First-principles data

Formula & Space group & System & Method & Result \\
\hline
Al₂In₂N₃P & No. 8 & V(P)[0] defect, 32-atom host supercell, chemical potentials taken from the elemental phases & PBEsol & defect formation energy 2.2 eV \\
CoAl3 & Pm-3m & - & PBEsol & a 3.762 Å \\
ordered In₀.₂₅Ga₀.₇₅As (010) & No. 8 & 10.4 Å thin film & PBE & CBM depth below vacuum 4.1 eV \\
ordered W₀.₅Mo₀.₅N (11-20) & No. 156 & 8.7 Å thin film & PBEsol & average distance from each atom to its closest neighbor 1.979 Å; z_max − z_min of the slab's atomic positions 7.578 Å; shortest interatomic distance 1.921 Å \\